RbNbO3 (space group P4mm) / r²SCAN / theoretical Kane energy at the minimum direct band gap 4.40 eV
NaNbO2 (space group P63/mmc) / r²SCAN / theoretical Kane energy at the minimum direct band gap 2.84 eV
CaLa2ZnTi2O9 (space group P21/c), gap: HSE06, wavelength: 589, thickness: 500 / r²SCAN / theoretical Kane energy at the minimum direct band gap 0.00 eV
MoB2O6 (space group C2), gap: HSE06, wavelength: 589, thickness: 500 / r²SCAN / theoretical Kane energy at the minimum direct band gap 0.03 eV
Ca7Si3O (space group Cmcm) / r²SCAN / theoretical Kane energy at the minimum direct band gap 0.39 eV
titanite (CaTiSiO5) (space group C2/c) / r²SCAN / theoretical Kane energy at the minimum direct band gap 0.00 eV
Ti2O3 (space group Immm) / r2SCAN+U / theoretical Kane energy at the minimum direct band gap 0.00 eV / theoretical absorption onset relative to the band gap 0.52 eV / birefringence (λ = 589 nm) 0.015 / 589 nm refractive index 2.39
Ga2SnSe3 (space group P3m1) / r2SCAN+rVV10 / theoretical Kane energy at the minimum direct band gap 2.39 eV
Ta2V4O9 (space group P-3c1) / r2SCAN+U / theoretical Kane energy at the minimum direct band gap 0.00 eV / theoretical absorption onset relative to the band gap 0.05 eV / birefringence (λ = 589 nm) 0.073 / 589 nm refractive index 3.06
In3Ga9O17 (space group P63/mmc) / r2SCAN+rVV10 / theoretical Kane energy at the minimum direct band gap 1.54 eV
Mg2Zn3O8H8Br4Cl2 (space group P-1) / r2SCAN+rVV10 / theoretical Kane energy at the minimum direct band gap 0.00 eV
Li24B3As3(PO4)8 (space group P321) / r²SCAN / theoretical Kane energy at the minimum direct band gap 3.17 eV
LaTa7O19 (space group P-6c2) / r²SCAN / theoretical Kane energy at the minimum direct band gap 0.00 eV
Ta2O3Cl3 (space group P4/mmm), gap: G0W0, wavelength: 444, thickness: 500 / r²SCAN / theoretical Kane energy at the minimum direct band gap 0.00 eV
Sr2AuO3 (space group Cmcm) / r²SCAN / theoretical Kane energy at the minimum direct band gap 1.19 eV
Li2ScZrSb8O15N (space group C2), gap: HSE06, wavelength: 589, thickness: 500 / r2SCAN+rVV10 / theoretical Kane energy at the minimum direct band gap 0.20 eV
Fe2Pt2O7 (space group P-1), gap: G0W0, wavelength: 589, thickness: 500 / r2SCAN+U / theoretical Kane energy at the minimum direct band gap 0.01 eV
LaDyTi2O5S2 (space group I4mm), gap: HSE06, wavelength: 589, thickness: 500 / r²SCAN (remark: 4f levels left out) / theoretical Kane energy at the minimum direct band gap 0.01 eV
CuO (space group P6222) / r2SCAN+U / theoretical Kane energy at the minimum direct band gap 0.05 eV / theoretical absorption onset relative to the band gap 0.33 eV / birefringence (λ = 589 nm) 0.640 / 589 nm refractive index 3.43 [lab value: CuO (C2/c): refractive index 2.634 (at 589 nm); CuO (tenorite, C2/c): size of the birefringence 0.54 (single crystal)]
α-Hg2MoO4 / r²SCAN / theoretical Kane energy at the minimum direct band gap 1.76 eV
La3ZnTiS7 (space group P63), gap: HSE06, wavelength: 589, thickness: 30 / r²SCAN / theoretical Kane energy at the minimum direct band gap 0.01 eV
Y3Zr9Pt9Au3Sb16 (space group R3m) / r²SCAN / theoretical Kane energy at the minimum direct band gap 0.05 eV
Mg2TaCu3As4 (space group P-42m), gap: HSE06, wavelength: 589, thickness: 500 / r²SCAN / theoretical Kane energy at the minimum direct band gap 0.01 eV
GeSb4Te6I2 (space group C2221) / r²SCAN / theoretical Kane energy at the minimum direct band gap 0.03 eV
Li2MgSiTe4 (space group I-4), gap: HSE06, wavelength: 248, thickness: 500 / r²SCAN / theoretical Kane energy at the minimum direct band gap 0.09 eV
K2TeSe (space group Pnma) / r²SCAN / theoretical Kane energy at the minimum direct band gap 0.00 eV
LiCa3Mg5P5S (space group P3m1) / r²SCAN / theoretical Kane energy at the minimum direct band gap 0.05 eV
FeMoO3 (space group R32) / r2SCAN+U / theoretical Kane energy at the minimum direct band gap 0.05 eV / theoretical absorption onset relative to the band gap 0.07 eV / birefringence (λ = 589 nm) 0.159 / 589 nm refractive index 2.78
SrLaMoTcO6 (space group Pc) / r2SCAN+U / theoretical Kane energy at the minimum direct band gap 0.12 eV / theoretical absorption onset relative to the band gap 0.26 eV / birefringence (λ = 589 nm) 0.119 / 589 nm refractive index 3.57
LaZnPO (space group P4/nmm) / r²SCAN / theoretical Kane energy at the minimum direct band gap 0.00 eV
LiCu4B10C10N10I5 (space group P1), gap: HSE06, wavelength: 589, thickness: 500 / r2SCAN+rVV10 / theoretical Kane energy at the minimum direct band gap 2.71 eV
TiVO3 (space group Pna21) / r2SCAN+U / theoretical Kane energy at the minimum direct band gap 0.00 eV / theoretical absorption onset relative to the band gap 0.12 eV / birefringence (λ = 589 nm) 0.251 / 589 nm refractive index 2.32